[RPBE] NH₂ adsorbate on the clean (111) surface of platinum, coverage 0.94 × 10¹⁴ cm⁻², molecular state: shortest interfacial N-Pt bond, adsorbate N to substrate Pt = 2.09 Å